compound & symmetry & case & method & remark & result \\
\hline
underdense amorphous InGaZnO$_4$ of density 5.24 g/cm³ & - & O atom (neighbours Ga at 1.88 Å (which has 4 O), Ga at 1.92 Å (5 O), In at 2.11 Å (4 O); 3.41 Å from the defect) at an O vacancy (charge 0; the missing O was bonded to 2 In and 2 Zn; nearest metals In at 1.8 Å, In at 2.2 Å, Zn at 2.5 Å and Zn at 2.6 Å), 1 eV broadening applied, energy calibrant: measured ZnO peak & r2SCAN with a full core hole & such values missed their lab check; a learned potential made the glass & onset of the O K-edge absorption (where the cross-section reaches 0.25 Mb) 531.58 eV; centroid of the O K-edge absorption (over 528 to 548 eV) 538.79 eV; peak energy of the O K-edge absorption (1st of 5 peaks) 535.4 eV; peak energy of the O K-edge absorption (2nd of 5 peaks) 537.6 eV; peak energy of the O K-edge absorption (3rd of 5 peaks) 539.9 eV; peak energy of the O K-edge absorption (4th of 5 peaks) 544.2 eV \\
cyclo[CH(SiCl$_3$)CHCHCHCH] adsorbate on the Ru/Si-terminated (110) facet of RuSi (CsCl type) & - & - & r2SCAN+rVV10//rev-vdW-DF2 & the same calculation in rev-vdW-DF2 missed its lab check & adsorption energy (negative if bound) -1.54 eV; formation energy (against HCl(g), SiH4(g), CH4(g) and H2(g)) 2.54 eV \\
reaction of H$_3$O⁺(aq) with the SiO$_2$ model cluster Si(OSiH$_3$)$_2$(OH)-OSiH$_3$ that hydrolyzes the Si–O bond & - & 3 additional explicit water molecules, 1 M etchant, associative mechanism & ωB97M-V/SMD//B3LYP-D4 & this method missed its lab check; probably too high, as the hydronium must stay beside the bond & Gibbs energy barrier at 25 °C (largest rise from the reactants or any minimum reached first) 88.2 kJ/mol; log10 of the Eyring rate per bond in s⁻¹ (25 °C, 1 mol/L of etchant) -2.7; log10 of the second-order Eyring rate constant per bond in L mol⁻¹ s⁻¹ (25 °C, dilute limit) -2.7 \\
dissociation of adsorbed Ti(CH$_2$) into adsorbed Ti and adsorbed CH$_2$ on the Al-terminated Al$_3$Ti(110) surface & - & - & optB88-vdW//rev-vdW-DF2 & the same calculation in rev-vdW-DF2 missed its lab check; the program warned about an electronic state & activation barrier from the adsorbed reactant 0.69 eV \\
pristine (0001) facet of α-phase Al$_2$O$_3$ & - & C atom (in C3H5O2; bonded to 2 H and 2 C) of reacted EtCOOH (split into C3H5O2 (on Al) and H (on O)), adsorption density 0.73 nm⁻² & r2SCAN+rVV10 & other products may be lower & bond length C-H 1.09 Å; shortest bond length C-C 1.50 Å; longest bond length C-C 1.52 Å; height above the adsorbate-free surface's top heavy atom 4.4 Å \\
the transition state of the gas-phase protolysis SiF4 + N2H4 → SiF3NHNH2 + HF & - & singlet path & ωB97X-D3(BJ) & - & Si-F distance (breaking bond) 2.12 Å; Si-F Mayer bond order (breaking bond) 0.42; H-N distance (breaking bond) 1.30 Å; H-N Mayer bond order (breaking bond) 0.45; Si-N distance (forming bond) 1.80 Å; Si-N Mayer bond order (forming bond) 1.02 \\
AlCl3 at the β-Si3N4(0001) surface with Cl and NH densities of 6.0 and 6.0 per nm² & - & associative (non-dissociative) adsorption at 0.67 nm⁻² & r2SCAN+rVV10 & - & deformation energy of the surface 0.09 eV; deformation energy of the adsorbate 0.16 eV; interaction energy of the deformed adsorbate and surface -0.74 eV; nonlocal dispersion term of the adsorption energy -0.26 eV; zero-point energy change on adsorption 0.02 eV; highest harmonic wavenumber of the adsorbate 590 cm-1 \\
Si–O bond cleavage in the silicon oxynitride cluster model Si(NH$_2$)$_2$(OH)-OSiH$_3$ by HF in aqueous solution & - & 3 additional explicit water molecules, 1 M etchant, associative mechanism & DLPNO-CCSD(T)/CBS//B3LYP-D4 plus ωB97M-V/SMD solvation & this method missed its lab check & Gibbs energy of the reactant complex relative to the separated reactants (25 °C) 3.5 kJ/mol; Gibbs energy of the first transition state relative to the separated reactants (Si-O forms, 25 °C) 33.8 kJ/mol; Gibbs energy of the first intermediate relative to the separated reactants (adduct, 25 °C) 5.1 kJ/mol; Gibbs energy of the second transition state relative to the separated reactants (2 H transfers, 25 °C) 22.9 kJ/mol; Gibbs energy of the second intermediate relative to the separated reactants (adduct, 25 °C) -1.2 kJ/mol; Gibbs energy of the third transition state relative to the separated reactants (3 H transfers, 25 °C) 24.3 kJ/mol \\
Si(100)-(2×1), with one Cl on each dimer atom & - & etch step (*Ge)2SiCl2 + Cl2(g) → (*Ge)SiCl3 + *GeCl (Cl2 breaking the Si-Ge back bond; once the site has reacted with 1 Cl2; Ge in place of two of the site's Si neighbours), 1.18 nm² cell & ωB97M-V//r2SCAN+rVV10 with a CCSD(T) cluster correction & r2SCAN+rVV10 missed its lab check on barriers; a lower path may exist; includes the strain of a crowded layer & activation barrier (from the adsorbed state) 0.62 eV; transition-state energy (relative to the separated reactants) 0.44 eV; reverse barrier 2.94 eV; overall barrier (largest rise from any state to a later one) 0.62 eV \\
Mo(110) at a terrace loading of 3.6 I/nm² & - & etch step *MoI3 + *I → MoI4(g) (the Mo is an adatom, and takes I from the terrace), A = 1.12 nm² per surface cell & r2SCAN+rVV10 & not checked against measurements & reaction energy (to the adsorbed products, before desorption) -0.05 eV \\
wurtzite AlN alloyed with Ga and Y at 4.17% and 4.17% of the cation sites, respectively & - & zero pressure, one Al$_{44}$Ga$_2$Y$_2$N$_{48}$ SQS & r2SCAN+rVV10 & - & mean Bader charge of Al 2.50 e; mean Bader charge of Ga 1.64 e; mean Bader charge of Y 1.97 e; mean Bader charge of N -2.44 e \\
near-interface V_N, Si$_3$N$_4$ on the polar faces of Al$_{0.25}$Ga$_{0.75}$N & - & 1.2 Å into the amorphous Si3N4 from interface 1, the metal face, (0001), of Al0.25Ga0.75N against Si3N4, total charge +2, reaction: H in the N vacancy → the vacancy + H on a nearby anion & r2SCAN + transition-state theory with a kT/h prefactor & one path at one site in one model; a higher saddle may be missing; more than one step, with one saddle converged; not checked against measurements & log10 of the zero-point-corrected forward rate per second (at 125 °C) -19.9; log10 of the zero-point-corrected forward rate per second (at 400 °C) -6.2 \\
yttrium-doped tetragonal HfO$_2$ (space group P42/nmc) with Y on 6.25% of its cation sites and compensating vacancies on 1.56% of its O sites & - & lattice-matched to the polar phase's (001) plane under +1% biaxial strain, own minimum-energy orientation, cation disorder from a single Hf$_{30}$Y$_2$O$_{63}$ SQS & GGA-PBEsol & the same calculation in r2SCAN+rVV10 missed its lab check; the tetragonal cell is distorted, and is tetragonal only on average & mean static permittivity (at fixed strain) 29.4; static permittivity normal to the film (at fixed strain, with its fourfold axis in the film's plane) 29.4; lowest principal static permittivity (at fixed strain) 18.2; middle principal static permittivity (at fixed strain) 28.8; highest principal static permittivity (at fixed strain) 41.1 \\
aqueous reaction Si(OH)$_2$NH(SiH$_2$NH) (ring cluster model of silicon nitride) + HF$_2$⁻ with Si–N cleavage at Si(OH)$_2$-NH & - & 3 additional explicit water molecules, 1 M etchant, associative mechanism & r2SCAN-D4/SMD//B3LYP-D4 & this method missed its lab check; ωB97M-V's Si-N barriers are far below those from measured etch rates & Gibbs energy barrier at 25 °C (largest rise from the reactants or any minimum reached first) 31.8 kJ/mol; log10 of the Eyring rate per bond in s⁻¹ (25 °C, 1 mol/L of etchant) 7.2 \\
isolated Ru adatom at the B-type step of Ru(0001), triangular microfacet, with every third step-edge site occupied by Mn & - & - & RPBE & the same calculation in r2SCAN+rVV10 missed its lab check on barriers; the saddle is unconfirmed; functionals disagree on its spin; the added element's arrangement is assumed & barrier for descending the step by a hop, from its upper edge 0.701 eV; Ehrlich-Schwoebel barrier by a hop (descent saddle less terrace saddle) 0.182 eV \\
single Ru adatom at a square-microfacet (A-type) step on the Ag(111) surface & - & - & transition-state theory on RPBE with r2SCAN+rVV10's prefactor & the same calculation in r2SCAN+rVV10 missed its lab check on barriers; the adatom is metastable, as it's lower once it enters or rearranges the surface & rate per path of hopping along the step's foot (25 °C) 410000 s⁻¹; rate per path of hopping along the step's foot (100 °C) 1e+07 s⁻¹; rate per path of hopping along the step's foot (250 °C) 3.9e+08 s⁻¹; rate per path of hopping along the step's foot (400 °C) 3e+09 s⁻¹ \\
(O$_2$)_i in amorphous In–Ga–Zn–O (In:Ga:Zn = 4:2:3) & - & at a site beside a void where it rests at charge -1 as a superoxide ion, with O bonded to Zn at 2.10 Å, Zn at 2.17 Å, and O bonded to Zn at 2.05 Å, Zn at 2.48 Å & HISS & a learned potential made the glass; not checked against measurements, and a related check on crystals missed; one site in one model; includes a lasting rearrangement of the glass & transition level below conduction band (-1/-2) 0.64 eV \\
gas-phase ion-pair formation e⁻ + InH2(OiPr) → InH2⁻ + OiPr⁺ (rearranged) + e⁻ & - & - & r2SCAN-D4//ωB97X-D3(BJ) & not checked against measurements & thermochemical threshold energy at 0 K 7.58 eV \\
(100) face of β-ZrF$_4$ & - & reaction Zr* + 4 F* + 4 Al(CH3)3(g) → Zr vacancy + Zr(CH3)4(g) + 4 AlF(CH3)2(g) at a top Zr atom (originally bonded to 6 F), A = 1.54 nm² per surface cell & HSE06-D3(BJ)//r2SCAN+rVV10 & r2SCAN+rVV10 missed its lab check on which materials etch & overall reaction energy per atom removed 4.46 eV \\
Al$_3$Lu & Pm$\bar{3}$m, no. 221 & missing aluminum atom & GGA-PBEsol & the same calculation in r2SCAN missed its lab check on diffusion in compounds & effective formation energy (stoichiometric crystal at 300 °C) 1.37 eV \\
an isolated pair of neutral Mg and V atoms & - & lowest electronic state found, relative to the separate atoms & scalar-relativistic r2SCAN & not checked against measurements; r2SCAN's free V atom has a configuration that isn't the lowest in CCSD(T) & interaction energy (0.8 Å apart) 148.3 eV; interaction energy (0.9 Å apart) 99.64 eV; interaction energy (1 Å apart) 64.93 eV; interaction energy (1.1 Å apart) 42.10 eV; interaction energy (1.2 Å apart) 27.72 eV; interaction energy (1.3 Å apart) 18.67 eV \\
bixbyite indium sesquioxide & Ia$\bar{3}$, no. 206 & carbon–fluorine complex ($\mathrm{C_{O}}$–$\mathrm{F_{O}}$), net charge +1 e & r²SCAN & such values missed their lab check & initial-state O 1s binding-energy shift from the perfect crystal (one atom 5.4 Å from the defect's centre, the lower in value of 2 sorts there) 0.60 eV; initial-state O 1s binding-energy shift from the perfect crystal (one atom 5.4 Å from the defect's centre, the higher in value of 2 sorts there) 0.70 eV; initial-state O 1s binding-energy shift from the perfect crystal (one atom 5.5 Å from the defect's centre) 0.53 eV \\
nitrogen–bismuth neutral-atom pair in isolation & - & lowest-lying state found, classical elastic scattering, repulsive part of the interaction, vs. relative kinetic energy & scalar-relativistic CCSD(T) & not checked against measurements & momentum-transfer cross section (at 100 eV) 3.33 Å²; momentum-transfer cross section (at 300 eV) 1.97 Å²; momentum-transfer cross section (at 1000 eV) 0.983 Å²; momentum-transfer cross section (at 3000 eV) 0.461 Å² \\
gaseous IrOBr & - & name: bromooxoiridium & ωB97M-V//ωB97X-D3(BJ) & not checked against measurements; a ground state's spin is unsure; spin-contaminated & anion vertical detachment energy 2.84 eV \\
amorphous oxide with a metal composition of In:Ga:Zn = 2:2:1 & - & O atom (bonded to 2 In and 1 Ga; to 3 In and 1 Ga without the defect; 2.28 Å from the defect) at interstitial H (charge -1; as a hydroxyl; nearest metals Ga at 2.4 Å, In at 2.4 Å, Zn at 2.5 Å, Zn at 2.7 Å and In at 3.1 Å) & HSE06 on r2SCAN geometries & such values missed their lab check; a learned potential made the glass; metals trap two of the electrons, and in HSE06 such forms are almost never as stable as charge +1; includes a lasting rearrangement of the glass & quadrupole coupling C_Q of ¹⁷O 3.97 MHz \\
hafnium zirconate & Pc, no. 7 & fluorine-on-oxygen substitution, polar orthorhombic, layer-by-layer Hf/Zr ordering on (001), defect charge -1, O site (nearest neighbors: 2 Zr at 2.03–2.16 Å, 1 Hf at 2.13 Å) & r²SCAN & such values missed their lab check & initial-state O 1s binding-energy shift from the perfect crystal (one atom 2.9 Å from the defect's centre) -0.30 eV; initial-state O 1s binding-energy shift from the perfect crystal (one atom 3.0 Å from the defect's centre) 0.18 eV; initial-state O 1s binding-energy shift from the perfect crystal (one atom 3.1 Å from the defect's centre) -0.05 eV; initial-state O 1s binding-energy shift from the perfect crystal (one atom 3.2 Å from the defect's centre) -0.17 eV; initial-state O 1s binding-energy shift from the perfect crystal (one atom 3.3 Å from the defect's centre) -0.29 eV \\
gaseous Bi(SiH3)2⁺ & - & singlet, cation of: bis(silyl)bismuth & ωB97X-D3(BJ) & - & Bi-Si distance (center to ligand) 2.627 Å; Si-Bi-Si angle 86 degrees \\
amorphous Si3N4 with 4.3 NH2 and 4.3 NH per nm² versus amorphous SiO2 with 4.1 OH per nm² & - & initial uptake of (1-ethyl-1,4-cyclohexadiene)(ethylbenzene)ruthenium with no inhibitor, precursor at 10 Pa & transition-state theory on optB88-vdW//r2SCAN+rVV10 (no better than guessing on published processes) & r2SCAN+rVV10 missed its lab check on sticking probabilities; first steps on ideal surfaces, not a film's selectivity; one patch of a glass that a learned potential made; the limits are for a further step that takes 1 s or no time; the reference surface relaxed to a lower form; the slab has a lower form; this approach missed its lab check on selectivity; uptake on Si3N4 is rough; uptake on SiO2 is rough & lower limit of log10 of the uptake rate on Si3N4 over that on SiO2 (150 °C) -17.3; lower limit of log10 of the uptake rate on Si3N4 over that on SiO2 (250 °C) -14.5; lower limit of log10 of the uptake rate on Si3N4 over that on SiO2 (350 °C) -12.1; upper limit of log10 of the uptake rate on Si3N4 over that on SiO2 (150 °C) -10.7; upper limit of log10 of the uptake rate on Si3N4 over that on SiO2 (250 °C) -6.1; upper limit of log10 of the uptake rate on Si3N4 over that on SiO2 (350 °C) -4.1 \\
monoclinic hafnium dioxide & P2$_1$/c, no. 14 & boron at an interstitial site, net magnetization 1 μB (q = 0), 0 μB (q = -1) & r2SCAN + one-dimensional multiphonon theory with HSE06 coupling & one charge is never the lowest (negative U); one vibration describes it poorly; near or past the s-wave limit, so it only shows fast capture; such values missed their lab check badly, and real capture can be far faster & direct multiphonon capture cross-section at 300 K (electron capture at charge 0) 3.5e-15 cm² \\
2-atom Ru nucleus on a substrate-free MoS$_2$ monolayer with one S vacancy for every 16 top S sites & - & most stable structure located, not reacted with the substrate & GGA-PBEsol & the same calculation in r2SCAN+rVV10 missed its lab check; a cluster changed between flat and heaped in this method; the heaped form may be barely stable, or a saddle & energy per atom relative to the bulk metal 2.40 eV; binding energy per atom against free atoms (positive if bound) 5.37 eV \\
Ni$_2$Al$_3$ & P$\bar{3}$m1, no. 164 & (01$\bar{1}$1) face, outer planes as cut: Ni/Al/Ni/Al at depths of 0.0/0.5/1.1/1.4 Å, axes: 4.0 × 4.0 × 4.9 Å & RPBE//rev-vdW-DF2 & not checked against measurements & surface energy (at mid-range chemical potentials) 2.37 J/m² \\
bare (110) face of tungsten & - & reaction Hf(NMe2)4 → C8H23HfN4* + H* (by C-H scission; Hf(NMe2)4 = tetrakis(dimethylamido)hafnium) at a full inhibitor layer of p-toluidine (bound by toluidine → C7H8N* + ½ H2; 2.0 per nm²), in-plane cell area 1.48 nm², pressure of the gas 10 Pa & transition-state theory on optB88-vdW//r2SCAN+rVV10 & not checked against measurements; an unconfirmed saddle; the inhibitors move aside, over an unknown barrier; with estimated vibrations & log10 of the rate constant of the reaction from the adsorbed state in s⁻¹ (250 °C) -7.2 \\